Calculated properties

Sc2AsSe (Pmmn) was studied in r²SCAN, where its bulk modulus equals 88 GPa.

Within r²SCAN, Al3Ir2NiY3 (P-62m) is found to have a bulk modulus of 120 GPa.